Simulation summary

- MgO(111) (hydroxylated, bridging OH: 13.1 nm⁻²), Cl atom (no bond to the surface; accepting 3 H bonds from O) of reacted HCl (split into Cl (with no bond to the surface) and H (on O)), θ = 1.09 nm⁻²: PBEsol ΔSCF on r2SCAN+rVV10 geometries (remark: not checked against measurements; other products may be lower) chemical shift ΔE_b of the chlorine 2p3/2 binding energy relative to chlorine bonded to hydrogen in HCl vapour -6.82 eV